crystal, space group, system, functional, remark, result
NbSi2 (niobium disilicide), "P6222, No. 180", Ge at the Si position, PBEsol + defect scattering theory, not checked against measurements, direction-averaged residual resistivity per atomic percent in the dilute limit 0.959 μΩ cm per at.%
a free-standing (010) film of 6 cation layers cut from polar orthorhombic (Pca21) Hf0.5Zr0.5O2, -, "polar axis c, Hf and Zr in alternate planes, 1×2 cell, bare", one-shot HSE06 on r2SCAN+rVV10 orbitals and geometries, not checked against measurements; it may have no barrier to the lower form; only metastable, surface energy γ (mean of both faces) 1.8 J m⁻²; energy difference E − E_m (m: bulk monoclinic P21/c phase) 572.4 meV per cation
CH2CH2OH(ad) on a Ru(0001) slab preloaded with 1.9 C5H4Et groups per nm², -, 1.59 nm² cell, r2SCAN+rVV10//rev-vdW-DF2, the same calculation in rev-vdW-DF2 missed its lab check on clean surfaces, "formation energy relative to CH4(g), H2O(g) and H2(g) 1.43 eV"
rutile TiO2 with 2 Al for Ti and 1 O vacancy in 8 formula units, -, "lowest arrangement found, (101) film strained 50% of the way to the lattice of MoO2, space group P1, the ideal rutile cell's axes, single domain at 0 K and fixed strain", r2SCAN+rVV10 with PBEsol's Born charges and ε∞, "this method missed its lab check; the cell is polar, so this may be a frozen ferroelectric's response; r2SCAN+rVV10 missed a lab check of how strain shifts anatase's soft mode; undoped rutile TiO2 comes out much too soft", induced OOP polarization at 1 MV/cm (dielectrically softer sense) 5.46 μC/cm²; out-of-plane energy storage density at 1 MV/cm (softer polarity) 2.72 J/cm³
protolytic equilibrium [MoO2(O2)(H2O)2] ⇌ H⁺ + [MoO2(O2)(OH)]⁻ + H2O in aqueous medium, -, "ligand, in any protonation state: peroxide", PBE0-D3(BJ)/SMD//B3LYP-D4 with no outer waters and a literature proton hydration energy, the same calculation in ωB97M-V/SMD missed its lab check; the method's mean absolute error on like measurements is 4.1 log units, acid ionization constant (pK_a) at 25 °C -4.1
nitrogen substituting for oxygen in amorphous indium gallium zinc oxide (In:Ga:Zn = 4:2:3), -, "at an O site originally bonded to Ga at 1.88 Å, Zn at 2.05 Å, Zn at 2.06 Å, In at 2.41 Å", HISS, "a learned potential made the glass; not checked against measurements, and a related check on crystals missed; a single hole may be bound too weakly; one site in one model", correlation energy U including structural relaxation -0.55 eV
gas-phase dissociative ionization e⁻ + WO2(OMe)2 → WO(OMe)2 + O⁺ + 2 e⁻, -, -, PBE0-D3(BJ)//ωB97X-D3(BJ), not checked against measurements, 0 K thermochemical threshold energy 20.75 eV
C2H6* → 2 CH3* on the Si-terminated TiSi(210) surface (b < c < a), -, -, optB88-vdW//rev-vdW-DF2, not checked against measurements, reaction energy with each species adsorbed separately 0.54 eV
bcc tantalum, -, "v_Ta migration, path: a nearest-neighbour hop", r²SCAN, the same calculation in PBEsol missed its lab check, "lowest principal value of the migration dipole tensor, P_saddle − ⟨P_ground⟩ with the ground state averaged over its orientations (positive when it dilates the lattice) -3.3 eV; intermediate principal value of the saddle-point elastic dipole tensor relative to the orientation-averaged ground state (positive = expansive) 2.1 eV; highest principal value of the activation elastic dipole tensor (saddle point minus orientation-averaged ground state, positive for expansion) 2.1 eV"
OSG (SiCOH) with one methyl group per three Si atoms (modeled as Si30C10O55H30), -, "one CO molecule, at one cell's lowest site, centred 2.81 Å from the nearest atom of the undisturbed glass, closest contact C to H 2.87 Å, at rest", r2SCAN+rVV10, the glass is a bond-switching model, overall charge on the molecule by Bader partitioning -0.01 e; bond length r of the molecule 1.137 angstrom; maximum displacement magnitude among the glass matrix atoms 0.22 angstrom; distortion energy of the glass matrix 0.01 eV
amorphous InGaZnO4, -, "In atom (bonded to 5 O; to 4 O without the defect; 2.40 Å from the defect) at interstitial H (charge +1; as a hydroxyl; nearest metals In at 2.4 Å, In at 2.7 Å, Zn at 2.8 Å, Ga at 2.8 Å and In at 2.9 Å)", r²SCAN, "such values missed their lab check, which had only other elements; a learned potential made the glass", QCC C_Q for In-115 -187 MHz; asymmetry η_Q of the quadrupole coupling tensor 0.23
cubic diamond (carbon), -, "Co at an interstitial site, in the lowest form on its migration path", PBEsol, a rival form or path lies close; the same calculation in r2SCAN missed its lab check, "lowest eigenvalue of the elastic dipole tensor in charge state 0 (positive for lattice expansion) 20.9 eV; intermediate principal elastic dipole component, charge 0 (sign convention: positive = expansive) 56.3 eV; largest eigenvalue of the defect force-dipole tensor at charge 0 (positive when the defect expands the lattice) 56.3 eV"
gaseous SiBr(OMe)3, -, name: bromotrimethoxysilane, ωB97M-V//ωB97X-D3(BJ), -, ΔE for cation relaxation from the neutral equilibrium structure -0.72 eV
zinc-blende AlAs, F-43m, "Si on Al's site, charge +1, atom: As with 1 Si at 2.40 Å and 3 Al at 2.50 Å, 2.4 Å from the defect", PBEsol ΔSCF on r2SCAN geometries, such values missed their lab check, ΔBE(As 3d) vs. defect-free bulk 0.69 eV
the gas-phase reaction Sn(hmds)2 + H2O → Sn(hmds)(OH) + SiMe3(NHSiMe3), -, hmds: bis(trimethylsilyl)amido, r2SCAN-D4//PBE0-D3(BJ), not checked against measurements, 298 K reaction enthalpy -37.9 kJ mol⁻¹
fcc Al(111) / Si-terminated fluorite NiSi2(111) junction, -, "listed from the bottom up, matched at 13:7 surface cells, strained by up to 0.5%, each crystal's close-packed rows turned from the last one's by 5°", r²SCAN, this method missed its lab check; an idealized interface, adhesion work of NiSi2 atop Al 1.49 J m⁻²